Task: estimate the r2SCAN meta-GGA result for TiTaSi2 in Pm (at 7.5 GPa).
Answer: a-axis length 4.414 Å, b 7.451 Å, c-axis length 7.025 Å, mass per unit volume 8.194 g/cm3, average distance from each atom to its closest neighbor 2.543 Å and minimum first-shell distance around Si 2.523 Å

Task: estimate the r2SCAN meta-GGA result for ordered TiSi0.5Ge0.5O4 in Imm2, #44.
Answer: electron band mass 1.40 m₀